Compound; Space group; Case; Theory; Remark; Result
orthorhombic NiNb4; Fmmm, #69; (010) slab, film thickness 4.3 Å; MACE-MPA-0 (machine-learned potential); -; surface energy 1.98 J/m²
monoclinic Sc2Br2Cl; C2/m, #12; neutral interstitial lithium, 30-atom host supercell; HSE06+D3(BJ); doubtful: a missing or small moment may come from starting with too little spin, or none; "net spin moment of the cell 0.000 μB; largest spin moment on one atom 0.086 μB"
trigonal Mo2W3NbC3; P3m1, #156; neutral molybdenum monovacancy (site 1 of 2), 36-atom host supercell; HSE; -; density of states within about 0.4 eV of the Fermi level 0.363 states/eV per atom
NiO2; P63mc; sheet, 1 layer; HSE06+D3; doubtful: two programs disagree under rVV10; hole mass (harmonic mean over directions) 1.575 m_e
AlZr3C2 MAX phase; P6_3/mmc, #194; lanthanum-for-zirconium substitution (6-fold site), 1 in every 24 substituted; GGA-PBEsol; -; substitution energy 4.17 eV
tetragonal Fe4HfGe2; P4_2/mnm, #136; (100) slab, film thickness 3.5 Å; r2SCAN+rVV10; -; work function 4.36 eV
hexagonal PbSn2Nb3Zr3; P-62m, #189; -; DFT-LDA; doubtful: it includes the strain energy of another functional's geometry; energy of formation -0.17 eV per atom
tetragonal SnSi2As4; P-42m, #111; neutral arsenic monovacancy, 28-atom supercell, elemental reference states; GGA-PBEsol; -; defect formation energy 1.19 eV
rhombohedral MgCaP2Se6; R3, #146; ultrathin sheet, 4-layer stack; rVV10; doubtful; ionization potential 6.27 eV
Zr2TiS6; P-3m1; neutral S vacancy (site 2 of 3), 36-atom cell; BEEF-vdW; doubtful: the moment doesn't fit the electron count, so bands are partly filled on this k-mesh; "net spin moment of the cell 1.772 μB; largest spin moment on one atom 0.230 μB"
Ba2Cu3O5; Cmmm; (100) surface, 7.9 Å film; HSE; -; density of states within about 0.2 eV of the Fermi level 0.436 states/eV per atom
tetragonal W5V3; P4/mmm, #123; neutral vanadium antisite on the tungsten site (next to 5 V and 9 W), 32-atom host supercell; r2SCAN+D3(BJ); -; density of states within about 0.4 eV of the Fermi level 0.668 states/eV per atom